Simulation summary

[ωB97X-D3(BJ)] reactant complex of the gas-phase protolysis NbH3Cp2 + HI → NbH3CpI + CpH, 2S+1 = 1: d(Nb–C) for the bond broken by the reaction = 2.37 Å, Mayer bond index of the Nb-C bond that the reaction cleaves = 2.08, d(H–I) for the bond broken by the reaction = 1.66 Å, Mayer bond index of the H-I bond that the reaction cleaves = 0.82, Nb–I separation for the bond created by the reaction = 4.32 Å, Nb–I Mayer BO (bond made in the reaction) = 0.07